DFT results

NaScF4 (space group P-6), +2% biaxial strain in the (11-20) plane, other dimensions held by DFT-PBEsol (remark: doubtful) → mh* (harmonic average over directions) 5.964 m₀
trigonal Ga2InSb2As (space group P3m1), at 6 GPa by r²SCAN+D3(BJ) → mh* (harmonic average over directions) 0.112 m₀
MgZn5O6 (space group C222), +3% uniaxial strain along [001], other dimensions held by DFT-PBEsol → mh* (harmonic average over directions) 0.490 m₀, E_strained − E_unstrained 5.074 meV/atom, uniaxial stress (+ tensile, − compressive) 4.868 GPa
Ag2PbGeO4 (space group Ama2) by DFT-PBEsol → mh* (harmonic average over directions) 2.543 m₀